First-principles data

[HSE06 on r²SCAN+rVV10 geometries] Mg-doped rock-salt BaO (1 Mg replacing Ba in 16 formula units), space group R3m, zero stress (remark: not checked against measurements): calculated band gap = 3.59 eV
[r²SCAN] zinc-blende-phase ZnO alloyed with S on 8.33% of the anion sublattice, supercell of Zn48O44S4, σij = 0 for all components (remark: the same calculation in HSE06 missed its lab check): calculated band gap (counting any defect levels) = 1.12 eV
[HSE06 on r²SCAN+rVV10 geometries] polar orthorhombic (Pca21) ZrO2 with Sr on 6.25% of the cation sites and compensating vacancies on 3.12% of the O sites, epitaxially strained to the (111) plane of the polar phase at 0% biaxial strain, in its own lowest-energy orientation, single Zr30Sr2O62 SQS (remark: not checked against measurements): calculated band gap (counting any defect levels) = 5.04 eV
[HSE06 on r²SCAN+rVV10 geometries] Hf0.5Zr0.5O2:(Ta,N) in the polar Pca2₁ phase, 12.5% cation-site Ta and 6.25% anion-site N, 0 GPa, one Hf14Zr14Ta4O60N4 quasirandom supercell, spatially uniform +P to −P switching, tetragonal pathway (remark: the tetragonal structure is distorted): calculated band gap (at the transition state) = 4.50 eV
[r²SCAN+rVV10] tetragonal P42/nmc HfO2 with Y and V substituting 6.25% and 6.25% of the cations, respectively, relaxed lattice parameters and positions (zero stress), one Hf28Y2V2O64 SQS, no configurational averaging (remark: not checked against measurements; the tetragonal cell is distorted, and is tetragonal only on average): calculated band gap (counting any defect levels) = 2.66 eV
[HSE06] Zn- and W-codoped o-Hf0.5Zr0.5O2 (Pca2₁), Zn at 3.12% and W at 3.12% of the cation sublattice, relaxed lattice parameters and positions (zero stress), one Hf15Zr15ZnWO64 SQS, no configurational averaging (remark: not checked against measurements): calculated band gap (counting any defect levels) = 4.06 eV
[HSE06 on r²SCAN+rVV10 geometries] layered hexagonal (held flat) ZnO with Ca on 41.7% of the cation sites, stress-free, one quasi-random Zn28Ca20O48 cell (remark: this method missed its lab check): calculated band gap (counting any defect levels) = 3.31 eV
[HSE06 on r²SCAN+rVV10 geometries] vacancy-compensated Be-doped ZrO2 in the antipolar Pbca structure, 3.12% Be on cation sites, 1.56% V_O on O sites, epitaxially strained to the (001) plane of the polar phase at -2% biaxial strain, in its own lowest-energy orientation, single Zr31BeO63 SQS (remark: not checked against measurements): calculated band gap (counting any defect levels) = 5.31 eV
[HSE06 on r²SCAN+rVV10 geometries] polar orthorhombic (Pca21) HfO2 with Er on 6.25% of the cation sites and compensating vacancies on 1.56% of the O sites, (111)-oriented film at -2% biaxial strain, single Hf30Er2O63 special quasirandom structure, lowest unconstrained polarization-switching path found for 32 formula units (remark: 4f levels left out): calculated band gap (at the transition state) = 4.76 eV
[DD-PBE0 on r²SCAN+rVV10 geometries] perovskite BaTiO3 with 1 Ti replaced by Si in a supercell of 8 formula units, fully relaxed to zero stress, Cm (remark: not checked against measurements; functionals give different forms of the perovskite cell): calculated band gap = 4.10 eV
[HSE06] wurtzite ZnO with Li on 4.17% of the cation sites and compensating vacancies on 2.08% of the O sites, stress-free, one quasi-random Zn46Li2O47 cell (remark: this method missed its lab check): calculated band gap (counting any defect levels) = 2.50 eV
[HSE06 on r²SCAN+rVV10 geometries] Al/P-codoped HfO2 in the antipolar Pbca phase, 6.25 cation% Al and 6.25 cation% P, relaxed lattice parameters and positions (zero stress), one Hf28Al2P2O64 SQS, no configurational averaging (remark: not checked against measurements): calculated band gap (counting any defect levels) = 5.48 eV
[HSE06 on r²SCAN+rVV10 geometries] polar orthorhombic (Pca21) Hf0.75Zr0.25O2 with Ti on 3.12% of the cation sites, stress-free, one quasi-random Hf23Zr8TiO64 cell, lowest unconstrained path found for polarization reversal in 32 formula units: calculated band gap (at the transition state) = 4.75 eV
[HSE06 on r²SCAN+rVV10 geometries] polar orthorhombic (Pca21) HfO2 with Ba on 3.12% of the cation sites and W on 3.12% of the cation sites, stress-free, one quasi-random Hf30BaWO64 cell, uniform polarization reversal with the polar and spacer layers swapping roles: calculated band gap (at the transition state) = 4.28 eV
[HSE06 on r²SCAN+rVV10 geometries] TiO2 in the rutile structure with Ti partially replaced by Zn and Sb (4 and 8, respectively, in 12 formula units), most stable of the configurations tested, unstressed P42/mnm structure (remark: not checked against measurements): calculated band gap = 2.80 eV
[HSE06 on r²SCAN+rVV10 geometries] rocksalt Al0.75Sc0.25N co-doped with 8.33% Be on the cation sublattice and 8.33% O on the anion sublattice, relaxed lattice parameters and positions (zero stress), one Al32Sc12Be4N44O4 SQS, no configurational averaging (remark: this method missed its lab check): calculated band gap (counting any defect levels) = 3.14 eV
[r²SCAN] HfO2:(Y,H) in the polar Pca2₁ phase, 6.25% cation-site Y and 3.12% anion-site H, relaxed lattice parameters and positions (zero stress), one Hf30Y2O62H2 SQS, no configurational averaging (remark: not checked against measurements): calculated band gap (counting any defect levels) = 4.84 eV
[LDA] vacancy-compensated Sr-doped HfO2 in the antipolar Pbca structure, 6.25% Sr on cation sites, 3.12% V_O on O sites, epitaxially strained to the (111) plane of the polar phase at 0% biaxial strain, in its own lowest-energy orientation, single Hf30Sr2O62 SQS (remark: not checked against measurements): calculated band gap (counting any defect levels) = 4.04 eV
[PBEsol] antipolar orthorhombic (Pbca) HfO2 with Sn on 6.25% of the cation sites, clamped to the polar phase's (111) plane at -2% biaxial strain, in its own lowest orientation, one quasi-random Hf30Sn2O64 cell (remark: not checked against measurements): calculated band gap (counting any defect levels) = 3.98 eV
[HSE06 on r²SCAN+rVV10 geometries] bilayer of MoSiGeN4 (N-Ge-N-Mo-N-Si-N from the bottom) on MoSi2N4 in AbBcBbA BcCaCcB stacking, stacking listed bottom to top, anions in uppercase, layers strained to a common in-plane lattice constant (remark: not checked against measurements): calculated band gap = 1.43 eV
[PBEsol] tetragonal P42/nmc HfO2 with Sr and Mo substituting 3.12% and 3.12% of the cations, respectively, relaxed lattice parameters and positions (zero stress), one Hf30SrMoO64 SQS, no configurational averaging (remark: not checked against measurements; the tetragonal cell is distorted, and is tetragonal only on average): calculated band gap (counting any defect levels) = 2.32 eV
[HSE06 on r²SCAN+rVV10 geometries] polar orthorhombic (Pca21) HfO2 with Ba on 6.25% of the cation sites and compensating vacancies on 3.12% of the O sites, (001)-oriented film at -2% biaxial strain, single Hf30Ba2O62 special quasirandom structure, lowest unconstrained polarization-switching path found for 32 formula units: calculated band gap (at the transition state) = 5.39 eV
[HSE06 on r²SCAN+rVV10 geometries] wurtzite AlN co-doped with 2.08% C and 2.08% O on the anion sublattice, supercell of Al48CN46O, σij = 0 for all components (remark: this method missed its lab check): calculated band gap (counting any defect levels) = 5.06 eV
[PBEsol] polar Pca2₁ phase of Hf0.5Zr0.5O2 with 12.5 cat.% Ti, epitaxially strained to the (111) plane of the polar phase at +2% biaxial strain, in its own lowest-energy orientation, single Hf14Zr14Ti4O64 SQS (remark: not checked against measurements): calculated band gap (counting any defect levels) = 2.97 eV